gas-phase dissociative ionization e⁻ + Ru(EtCp)(CO) → Ru(EtCp)⁺ + CO + 2 e⁻
functional: B2GP-PLYP-D3(BJ)//ωB97X-D3(BJ)
remark: not checked against measurements
thermochemical reaction threshold ΔE(0 K): 7.93 eV

second transition state in the aqueous cleavage of the Si-H bond of SiH(SiH3)2-H (a cluster model of silicon) by NH2O⁻, 3 further explicit waters, etchant at 1 mol/L, associative path; at this point: Si-H breaks and H transfer
functional: B3LYP-D4/C-PCM
Si-H bond distance (bond to the leaving group): 2.172 angstrom
magnitude of the imaginary wavenumber: 556 cm-1

freestanding (001) film of orthorhombic TiO2 (brookite, space group Pbca) with a thickness of 6 cation layers, indexed on a 9.2 × 5.4 × 5.1 Å cell, with 5 H2O taken up on each face per 50 Å² cell
functional: r2SCAN+rVV10
remark: not checked against measurements; some molecules are loosely bound and turn easily; sensitive to the arrangement of H; the k-mesh can miss a band edge
electron affinity (E_vac − bulk EC), higher-E_vac face: 4.00 eV
electron affinity from the bulk CBM at the surface with the lower vacuum level: 3.26 eV

gaseous RuCl3, name: ruthenium trichloride
functional: r2SCAN-D4//ωB97X-D3(BJ)
remark: not checked against measurements
vertical ionization energy: 9.35 eV
adiabatic ionization energy (AIE): 9.25 eV
vertical electron affinity: 2.73 eV
adiabatic electron affinity (EA_a): 3.38 eV
VDE (anion): 3.82 eV

amorphous InGaZnO4, Ga atom (bonded to 4 O; 2.97 Å from the defect) at an O vacancy (charge +2; the missing O was bonded to 2 In and 1 Ga; nearest metals Ga at 2.4 Å, In at 2.5 Å, In at 2.5 Å, Ga at 3.0 Å and Zn at 3.1 Å)
functional: LAK on r2SCAN geometries
remark: such values missed their lab check; a learned potential made the glass
C_Q (e²qQ/h) of ⁷¹Ga: 23.2 MHz

RuCp2 adsorbed on Ru(0001)
functional: rev-vdW-DF2
smallest bond length between C of the adsorbate and Ru of the surface: 2.35 angstrom
longest Ru-C bond length in the adsorbate: 2.22 angstrom
longest intra-adsorbate C-C bond length: 1.47 angstrom

copper [Fm-3m], copper-vacancy-assisted migration of copper-site platinum, path: the lowest for long-range travel
functional: RPBE
remark: the same calculation in PBEsol missed its lab check
minimum eigenvalue of ΔPij = Pij(saddle) − ⟨Pij(ground state)⟩, averaged over orientations, P being the elastic dipole tensor (positive for expansion): -2.6 eV
middle principal value of the elastic dipole difference between the transition state and the orientational average of the ground state, positive for expansion: -0.2 eV
maximum eigenvalue of the elastic dipole difference P_saddle − ⟨Pgs⟩, with ⟨ ⟩ the average over orientations (positive = expansive): 5.3 eV

gaseous GeH(NH2), name: amidohydridogermanium
functional: PBE0-D3(BJ)//ωB97X-D3(BJ)
remark: not checked against measurements
vertical ionization energy: 9.00 eV
adiabatic ionization energy (AIE): 8.63 eV
adiabatic electron affinity (EA_a): 0.22 eV
VDE (anion): 0.46 eV